First-principles data

Within RPBE, W at the Ir Σ3 (111)[1-10] symmetric tilt GB (fcc) (A = 0.77 nm² per solute) (remark: the same calculation in r2SCAN missed its lab check) is found to have a segregation energy at the preferred site with respect to the substitutional position in bulk Ir (negative = exothermic) of -0.07 eV. Within HSE06, a Zn-on-Sn substitution next to a Nb-on-Sn substitution in cassiterite (tin(IV) oxide) (charge 0, spin 1/2, about Cs symmetry, nucleus: Sn with 6 O at 2.05 to 2.07 Å, 4.8 Å from the atom with the most spin, mean of 2 alike) (remark: the isotropic part lacks core polarization) is found to have an A(¹¹⁹Sn) principal value (smallest in magnitude) of 10.7 MHz, a ¹¹⁹Sn hyperfine A-tensor eigenvalue with the second-largest absolute value of 13.1 MHz and a largest-magnitude ¹¹⁹Sn A-tensor principal component of 13.2 MHz. An O atom (bonded to 4 In; 3.37 Å from the defect) at an O vacancy with one H 2.6 Å away (charge -1; as H on metal; the missing O was bonded to 2 In and 1 Ga; the metals nearest to the vacant site are In at 1.4 Å, In at 1.9 Å, Ga at 2.2 Å, In at 3.4 Å and In at 3.4 Å) in amorphous In-Ga oxide (In:Ga = 2:1) was studied in HSE06 on r²SCAN geometries (remark: such values missed their lab check; a learned potential made the glass; metals trap two of the electrons, and in HSE06 such forms are almost never as stable as charge +1), where its ¹⁷O NMR quadrupolar coupling parameter C_Q equals 2.21 MHz. Within rev-vdW-DF2, the elementary step CO2* → CO* + O* at the Hf/N-terminated (100) surface of HfN (remark: this method missed its lab check) is found to have a forward activation barrier from the adsorbed reactant of 0.39 eV and an ETS relative to the gas-phase reactant of -1.30 eV. Within TASK, an O vacancy near the a-Al2O3/ZnO(11-20) interface (z = 2.3 Å into a-Al2O3 (z = 0 at interface 2), bonding neighbors: 3 Al) (remark: one site in one model; not converged with the cell's size; the same calculation in HSE06 missed its lab check) is found to have a thermodynamic charge-state transition energy (+1/0) from the valence band top of ZnO of 2.18 eV. A surface Zn atom (bonded to 4 O, and to O of the adsorbate; 1.1 Å below the adsorbate-free surface's top heavy atom) beside the adsorbed product of the step OH* + H2O2 → OOH* + H2O on ZnO(0001) (wurtzite, hydroxylated, 5.6 bridging OH/nm²) (adsorbate coverage of 0.92 per nm²) was studied in r²SCAN+rVV10 (remark: the slab has an unscreened polarization field; the product may have lower forms), where its shortest Zn-O bond distance equals 1.99 Å, its longest Zn–O bond length equals 2.17 Å and its surface–adsorbate Zn–O bond length equals 2.18 Å. Within r²SCAN+rVV10, the reaction Si-CH3 + HBr → Si-Br + CH4 of one molecule with one Si-CH3 bond in hydrogenated amorphous silicon carbide (a-SiC:H, 42 at.% H, Si40C44H60 cell) (one reaction site selected for a low transition state, bond length 1.88 Å, 4 C on the attacked Si, 3 H and 1 Si on the leaving C, angles to that bond at C of 106°, 108° and 120°) (remark: this method missed its lab check on reaction energies; the glass is a bond-switching model) is found to have a ΔG_rxn (25 °C, gas-phase byproduct, each gas at 1 bar) of -1.15 eV, a ΔG_rxn (400 °C, gas-phase byproduct, each gas at 1 bar) of -1.12 eV and a ΔG_rxn (900 °C, gas-phase byproduct, each gas at 1 bar) of -1.06 eV. Within B3LYP-D4/C-PCM, the aqueous cleavage of the Si-H bond of Si(OH)-H on an edge of a ten-atom cage cut from silicon and capped with H, as on a (100) face (a cluster model of silicon) by HF with H3O⁺ (associative reaction path, 1 M etchant as a preformed complex, 3 added explicit waters) (remark: this method missed its lab check) is found to have a free-energy increase ΔG at 25 °C between the two states identified by ωB97M-V as setting the barrier of 92.6 kJ/mol. Within r2SCAN, interstitial H next to a vacant S site in molybdenite (moly disulfide) in P63/mmc (2H polytype, at the measured lattice, charge +1, C3v symmetry, local vibrational mode: the 2nd highest of 2, 2-fold degenerate) is found to have a change in harmonic wavenumber upon deuteration at the defect's H site of -224.3 cm-1 and a H/D wavenumber ratio in the harmonic approximation on deuteration of the defect of 1.405. An O atom (bonded to 3 Ga; 4.00 Å from the defect) at an O vacancy (charge +2; the missing O was bonded to 3 Ga; nearest metals Ga at 1.7 Å, Ga at 2.1 Å, Ga at 2.8 Å, Ga at 3.1 Å and Ga at 3.6 Å) in amorphous Ga2O3 was studied in LAK on r²SCAN geometries (remark: such values missed their lab check; a learned potential made the glass; includes a lasting rearrangement of the glass), where its ¹⁷O NMR quadrupolar coupling parameter C_Q equals 5.38 MHz. the reaction Rh(C2H4)2(Cp)* → Rh(cyclo[CCHCHCHCH])(C2H4)2* + H* on Rh(111) was studied in harmonic transition-state theory on rev-vdW-DF2 (remark: this method missed its lab check on barriers; an adsorbate's ring lies on the surface, and has nearly left its metal), where its lg(k_rev/s⁻¹) at 300 °C, site-normalised, unit coverages equals -7.1. Within HSE06 on r²SCAN+rVV10 geometries, Hf0.5Zr0.5O2 in the tetragonal P42/nmc structure with Sr replacing 3.12% of the cations, charge-balanced by vacancies on 1.56% of the O sites (coherent with the (001) plane of the polar phase at -2% biaxial strain, in its own most stable orientation, one SQS supercell (Zr16Hf15SrO63)) (remark: not checked against measurements) is found to have a highest occupied electronic level measured from that of the polar Pca2_1 film, with energies lined up at the anions of 0.00 eV and a CBM position referenced to the CBM of the polar Pca21 film, using anion alignment of 0.39 eV.